Computed values

According to r2SCAN, cleavage fracture on a (111) plane decorated with In_Cu substitutional defects in copper (Fm-3m) (indium sheet concentration 9.04/nm², equivalent to 1 in every 2 primitive planar cells, neutral supercell, split at an interlayer distance of 2.06 Å) has a traction at a rigid opening displacement of 0.25 Å of 10.9 GPa, a traction at a rigid opening displacement of 0.45 Å of 12.7 GPa, a traction at a rigid opening displacement of 0.65 Å of 12.1 GPa, a traction at a rigid opening displacement of 0.9 Å of 10.3 GPa, a traction at a rigid opening displacement of 1.4 Å of 5.91 GPa and a traction at a rigid opening displacement of 2.2 Å of 1.90 GPa.
According to r2SCAN, (11-21) cleavage of trisilicon tetranitride (P63/m) (β-Si3N4-type, cleavage through a 0.52 Å gap between atomic layers, both surfaces Si-terminated) has a traction at a rigid opening displacement of 1.05 Å of 52.9 GPa, a traction at a rigid opening displacement of 1.4 Å of 32.8 GPa, a traction at a rigid opening displacement of 1.9 Å of 10.1 GPa, a traction at a rigid opening displacement of 2.6 Å of 1.62 GPa and a traction at a rigid opening displacement of 3.6 Å of 0.39 GPa.